DFT results

compound; space group; case; functional; remark; result
ferroelectric orthorhombic HfO2; -; Mg_{Hf}–Y_{Hf} center; hybrid DFT (HSE06); -; "binding energy (positive if they attract) (Fermi level at mid-gap) -0.26 eV; binding energy (positive if they attract) (Fermi level at the conduction band's bottom) -0.26 eV"
cubic Y2O3; Ia-3; Al on Y's site next to a vacancy of O; hybrid DFT (HSE06); -; "binding energy (positive if they attract) (Fermi level at mid-gap) 1.18 eV; binding energy (positive if they attract) (Fermi level at the conduction band's bottom) 0.65 eV; binding energy (positive if they attract) (between neutral defects) 0.41 eV"
β-Si3N4; -; Hf_{Si}–P_{Si} center; PBE0; "some electrons of Hf_Si–P_Si(-5) may be the host's own; Hf_Si–P_Si(-5) may not be converged; some electrons of Hf_Si(-2) may be the host's own; some electrons of P_Si(-3) may be the host's own"; binding energy (positive if they attract) (Hf_Si(-2) + P_Si(-3) → Hf_Si–P_Si(-5)) 0.65 eV
monoclinic ZrO2; -; Ge_{Zr}–N_{O} center; hybrid DFT (HSE06); -; "binding energy (positive if they attract) (Ge_Zr(0) + N_O(+4) → Ge_Zr–N_O(+4)) 1.66 eV; binding energy (positive if they attract) (Ge_Zr(0) + N_O(+1) → Ge_Zr–N_O(+1)) 1.29 eV; binding energy (positive if they attract) (Ge_Zr(0) + N_O(-1) → Ge_Zr–N_O(-1)) 0.41 eV; binding energy (positive if they attract) (Ge_Zr(-2) + N_O(-1) → Ge_Zr–N_O(-3)) -0.59 eV"
tetragonal GeO2; -; F_{O}–V_{Ge} center; hybrid DFT (HSE06); "the host may rearrange around F_O–v_Ge(0); F_O–v_Ge can rearrange into a lower defect; v_Ge(0) can rearrange into a lower defect; the host may rearrange around v_Ge(0); v_Ge can rearrange into a lower defect"; binding energy (positive if they attract) (between neutral defects) 3.86 eV
beta-Ga2O3; -; N_{O}–V_{Ga} center; DFT (r2SCAN); "N_O–v_Ga can rearrange into a lower defect; v_Ga can rearrange into a lower defect"; binding energy (positive if they attract) (N_O(0) + v_Ga(-3) → N_O–v_Ga(-3)) -0.17 eV
corundum (Al2O3); -; N_{O}–V_{O} center; hybrid DFT (HSE06); -; "binding energy (positive if they attract) (Fermi level at mid-gap) 0.88 eV; binding energy (positive if they attract) (Fermi level at the conduction band's bottom) -0.20 eV; binding energy (positive if they attract) (between neutral defects) 1.96 eV"
ordered Hf0.5Zr0.5O2; No. 7; Al_{Zr}–Mg_{Hf} center, ordered mixed crystal; hybrid DFT (HSE06); "the host may rearrange around Al_Zr–Mg_Hf(-1); Al_Zr–Mg_Hf can rearrange into a lower defect"; binding energy (positive if they attract) (Al_Zr(0) + Mg_Hf(-1) → Al_Zr–Mg_Hf(-1)) 0.90 eV
B4 ZnO; -; Li_{Zn}–S_{O} center; PBE0; Li_Zn probably holds its hole too weakly here; binding energy (positive if they attract) (Li_Zn(-1) + S_O(0) → Li_Zn–S_O(-1)) 0.04 eV
diamond cubic Si; -; Au_{Si}–H_{i} center; hybrid DFT (HSE06); -; "binding energy (positive if they attract) (Au_Si(0) + H_i(+1) → Au_Si–H_i(+1)) 0.79 eV; binding energy (positive if they attract) (Au_Si(-1) + H_i(+1) → Au_Si–H_i(0)) 1.27 eV; binding energy (positive if they attract) (Au_Si(0) + H_i(-1) → Au_Si–H_i(-1)) 1.55 eV; binding energy (positive if they attract) (Au_Si(-1) + H_i(-1) → Au_Si–H_i(-2)) 1.23 eV"
α-quartz SiO2; -; C_{Si}–H_{i} center; hybrid DFT (HSE06); -; "binding energy (positive if they attract) (C_Si(0) + H_i(+1) → C_Si–H_i(+1)) 1.18 eV; binding energy (positive if they attract) (C_Si(0) + H_i(-1) → C_Si–H_i(-1)) 1.52 eV"
InGaZnO4; No. 10; Sn_{In}–V_{O} center, ordered mixed crystal; PBE0; -; "binding energy (positive if they attract) (Sn_In(+1) + v_O(+2) → Sn_In–v_O(+3)) -0.83 eV; binding energy (positive if they attract) (Sn_In(+1) + v_O(0) → Sn_In–v_O(+1)) -0.05 eV"
4H-SiC; -; S_{C}–Ti_{Si} center; hybrid DFT (HSE06); -; "binding energy (positive if they attract) (S_C(+2) + Ti_Si(0) → S_C–Ti_Si(+2)) 0.83 eV; binding energy (positive if they attract) (S_C(+1) + Ti_Si(0) → S_C–Ti_Si(+1)) 1.53 eV; binding energy (positive if they attract) (S_C(0) + Ti_Si(0) → S_C–Ti_Si(0)) 1.62 eV"
h-BN; No. 194; Mg_{B}–V_{B} center; hybrid DFT (HSE06); "Mg_B–v_B(-1) has rearranged away from the named sites; Mg_B–v_B can rearrange into a lower defect; v_B can rearrange into a lower defect"; binding energy (positive if they attract) (Fermi level at mid-gap) 2.02 eV
Cu2O; Pn-3m; N on O's site next to Zn on Cu's site; DFT (r2SCAN); -; binding energy (positive if they attract) (N_O(-1) + Zn_Cu(+1) → N_O–Zn_Cu(0)) 0.76 eV
bixbyite In2O3; Ia-3; Al on In's site next to Zn on In's site; DFT (r2SCAN); -; "binding energy (positive if they attract) (Al_In(0) + Zn_In(0) → Al_In–Zn_In(0)) 0.02 eV; binding energy (positive if they attract) (Al_In(0) + Zn_In(-1) → Al_In–Zn_In(-1)) 0.00 eV"